Crystal; Symmetry; System; Method; Remark; WF [eV]; expt.
Sn5Li2(1 0 0); P4/mbm, tetragonal; 15.2-Å-thick slab; r²SCAN; -; 3.76; -
rock-salt ScS; Fm-3m; (110) surface, 14.6 Å film; BLYP; -; 2.54; -
hcp Cu(0001); -; 19.1-Å-thick slab; revPBE; -; 4.65; Cu (fcc, Fm-3m): work function = 4.4 eV (polycrystal)
MoTiN2(11-20); P-6m2, hexagonal; 4.3-Å-thick slab; PBE; -; 3.85; -
HfSi2(1 0 0); Fddd, orthorhombic; 3.8-Å-thick slab; PBE; -; 3.71; HfSi2 (Cmcm): work function = 4.51 eV (298 K)
NbTa2N3(10-10); P-62m, hexagonal; 13.5-Å-thick slab; PBEsol; -; 4.69; -
TaC(1 1 0); F-43m, cubic; 8.5-Å-thick slab; r2SCAN+SOC; -; 4.15; TaC (Fm-3m): work function = 3.7 eV (in vacuum, approximate)
TiSnS2Se2; C2/m; sheet, 1 layer; optB88-vdW; -; 6.06; -
B27 TiSi(0 0 1); -; 5.0-Å-thick slab; PBE; -; 4.30; -
Ge4Se3Te; -; substitutional aluminum impurity at the germanium site (next to 2 Se and 1 Te) in a sheet, sublattice concentration 1/16; PBEsol; doubtful; 3.91; -
NiSi; -; (001)-oriented slab, thickness ≈ 8 Å, Ge substituted for the outermost Si; PBE; -; 4.49; -
CsCl-type AlRu(1 1 0); -; 10.6-Å-thick slab; r2SCAN+D3(BJ)+SOC; -; 4.77; -